crystal & symmetry & theory & result & lab value \\
\hline
Cu$_{2}$InGaTe$_{4}$ (110) & I$\bar{4}$ & r2SCAN & surface energy 0.4 J/m2 & - \\
Nb2CuSi2 & P4/mbm & r2SCAN & density 6.89 g/cm³; energy above competing phases 176 meV/atom; cohesive energy 5.62 eV/atom; states at Fermi level 0.73 per eV per atom & - \\
tetragonal WSi$_{2}$ & - & r2SCAN & phonon-limited resistivity at 300 K 11 μΩ cm & resistivity 70 μΩ cm \\
SnGeO4 & Cmmm & strained cells' stresses (r2SCAN) & longitudinal modulus, as AMSET was given it 387 GPa & - \\